First-principles data

ZrSi [F-43m] was studied in DFT-PBEsol, where its density equals 3.642 g cm⁻³, its average distance from each atom to its closest neighbor equals 2.604 Å, its unit cell dimension a equals 6.015 Å and its shortest interatomic distance involving Zr equals 2.604 Å. When ZrSi (phase not stated) is measured, the density is 5.56 g/cm³ (X-ray). KMnH3 [Pm-3m] was studied in PET-OMat-S (machine-learned potential), where its V/N equals 12.0 A^3/atom. SrSnO3 [Pm-3m] (at 20 GPa) was studied in DFT-PBEsol (remark: without LO-TO splitting), where its highest Γ-point phonon frequency equals 845 cm^-1. Within PET-MAD-S 1.6 (machine-learned potential), TaNbN2 [P-6m2] (+3% biaxial strain in the (0001) plane, other dimensions held) is found to have an E_strained − E_unstrained of 37.32 meV atom⁻¹ and a ⟨σ∥⟩ (tension positive) of 18.21 GPa. MoSeTe [P-6m2] (+1.5% uniaxial strain along [1-100]) was studied in DFT-HSE06, where its calculated band gap equals 0.83 eV. BiFeO3 [R3m] (at 16 GPa) was studied in DFT-PBEsol, where its magnetization M equals 0.52 μ_B/atom. As measured, BiFeO3 (perovskite) has a saturation moment per atom of 0.01 μB (in a saturating field, 5 K, weak ferromagnetism of canted antiferromagnet, epitaxial film, SQUID magnetometry). Within revTPSS, CuNi2AgAl4 [P4/mmm] (remark: doubtful: it includes the strain energy of another functional's geometry) is found to have a formation energy from the elements of -0.35 eV per atom. Within DFT-PBEsol, TaCoCu [Imma] is found to have a V/N of 12.7 A^3/atom. Within DFT-PBEsol, FeGa2S4 [P-42m] (remark: not the ground state) is found to have a formation energy from the elements of -0.57 eV per atom. Within DFT-PBE, WGeV [I4mm] is found to have an electronic density of states near the Fermi level (within about 0.2 eV) of 0.953 states/eV per atom and a Fermi-surface average of vF of 3.295 10⁵ m/s. Ti5CN4 [R-3m] was studied in PET-OMAD-S (machine-learned potential), where its V/N equals 9.4 A^3/atom. Within vdW-DF2, RuCoPtAl3 [P4mm] is found to have a magnetization M of 0.05 μ_B/atom.